Calculated properties

| formula | symmetry | case | method | electron affinity χ [eV] |
|---|---|---|---|---|
| KNaZnO2 | C2/c | (110) surface, 9.7 Å film | DFT (r2SCAN) | 1.09 |